First-principles data

α-GaN, (Al_Ga–V_Ga) defect complex, charge -3, C1 symmetry, local vibrational mode: the 4th highest of 5 found about its light atoms, in a phonon gap; DFT (r2SCAN); angle between the c axis and the displacement of the defect Al atom 66 deg